{"formula": "Ti3BPb", "sg": "#221", "case": "constrained to the Sc3BPb lattice", "xc": "r2SCAN", "net spin moment [μB per atom]": 0.51}
{"formula": "ScNiSb", "sg": "#216", "case": "constrained to the ScPdSb lattice", "xc": "PBEsol", "net spin moment [μB per atom]": 0.00}
{"formula": "CsVBr3", "sg": "P63/mmc", "xc": "r2SCAN+rVV10", "net spin moment [μB per atom]": 0.60}
{"formula": "RuSi3O8", "sg": "Immm", "xc": "PBEsol", "remark": "not the ground state", "net spin moment [μB per atom]": 0.14}
{"formula": "VFe2Cd", "sg": "Fm-3m", "xc": "r2SCAN", "remark": "doubtful", "net spin moment [μB per atom]": 0.87}
{"formula": "TiV2CN2", "sg": "#187", "case": "constrained to the TiW2CN2 lattice", "xc": "HSE06", "net spin moment [μB per atom]": 0.40}
{"formula": "TiCu", "sg": "#123", "case": "constrained to the TiGa lattice", "xc": "LDA", "net spin moment [μB per atom]": 0.00}
{"formula": "Ti2AgAl", "sg": "#139", "case": "constrained to the Ti2CuAl lattice", "xc": "PBE", "net spin moment [μB per atom]": 0.00}
{"formula": "TiNiGe", "sg": "F-43m", "case": "on the lattice of TiPtGe", "xc": "rSCAN", "net spin moment [μB per atom]": 0.00}
{"formula": "VH2", "sg": "#225", "case": "constrained to the NbH2 lattice", "xc": "PBE", "net spin moment [μB per atom]": 0.52}
{"formula": "CoGe", "sg": "#221", "xc": "LDA", "net spin moment [μB per atom]": 0.34}
{"formula": "Ni3Ti2S2", "sg": "R-3m", "case": "on the lattice of Ni3Sn2S2", "xc": "PBE", "net spin moment [μB per atom]": 0.28}
{"formula": "CuNi2Si", "sg": "Fm-3m", "case": "on the lattice of LiNi2Si", "xc": "r2SCAN", "net spin moment [μB per atom]": 0.00}
{"formula": "Ti3CN", "sg": "#160", "xc": "PBE", "net spin moment [μB per atom]": 0.08}
{"formula": "NbCo2Al", "sg": "#123", "case": "constrained to the NbRu2Al lattice", "xc": "r2SCAN", "net spin moment [μB per atom]": 0.56, "lab value": "unstrained NbCo2Al (Fm-3m): saturation moment per atom = 0.338 μB (at 4.2 or 5 K)"}
{"formula": "B2 NiGa", "case": "constrained to the NiAl lattice", "xc": "PBE", "net spin moment [μB per atom]": 0.00}
{"formula": "Ti2Mg", "sg": "P63/mmc", "xc": "PBEsol", "net spin moment [μB per atom]": 0.25}